Computed values

ZnAg₈ [I4/mmm, No. 139] / r²SCAN / real relative permittivity (n² − k²) at 633 nm: -20 / imaginary part of the dielectric constant at a wavelength of 633 nm: 1.9
Pt₂PdB₂ [Cc, No. 9] / r²SCAN / real relative permittivity (n² − k²) at 633 nm: 9.3 / imaginary part of the dielectric constant at a wavelength of 633 nm: 20
SnCu₄Ni [Pmmn, No. 59] / r²SCAN / real relative permittivity (n² − k²) at 633 nm: -9.5 / imaginary part of the dielectric constant at a wavelength of 633 nm: 17
PdGe [P6₃/mmc, No. 194] / r²SCAN / real relative permittivity (n² − k²) at 633 nm: -7.9 / imaginary part of the dielectric constant at a wavelength of 633 nm: 12